DFT results

Crystal & System & Functional & Remark & Result \\
\hline
a free-standing (100) film of 6 cation layers cut from polar orthorhombic (Pca21) Hf0.5Zr0.5O2 & polar axis c, Hf and Zr in alternate planes, 1×2 cell, bare, doped with 1 Ca for Hf and 1 O vacancy per 51 Å² cell, dopants in the second cation layer at the face with the lower vacuum level before doping & LDA on r²SCAN+rVV10 geometries & not checked against measurements; includes a move of the O vacancy to the surface & E$_{sol}$(Ca) per Ca, rocksalt CaO absorbed, monoclinic HfO$_{2}$ expelled 0.287 eV per Ca; doping-induced change in the work function difference between faces (initially higher vacuum-level face minus initially lower) 0.12 eV \\
unsupported 6-cation-layer ZrO$_{2}$ (001) slab cleaved from the monoclinic P21/c phase & 2×1 cell, bare, doped with 1 Ca for Zr and 1 O vacancy per 54 Å² cell, dopants in the second cation layer & LDA on r²SCAN+rVV10 geometries & not checked against measurements; includes a move of the O vacancy to the surface & E$_{sol}$(Ca) per Ca, rocksalt CaO absorbed, monoclinic ZrO$_{2}$ expelled 0.372 eV per Ca; doping-induced shift of the dopant-side vacuum level relative to the far-side vacuum level -1.07 eV \\